Calculated properties

BiAsO₄ (Cmcm, no. 63); r2SCAN shifted to the HSE06 gap; static refractive index n(0) 2.01; electronic dielectric constant 4.06; n(589 nm) 2.07; long-wavelength birefringence 0.061; birefringence value (Δn) at λ = 589 nm 0.062; constringence 28 [experimental value: BiAsO4 (β, I41/a): refractive index = 2.2 (at 589 nm, only one index listed)]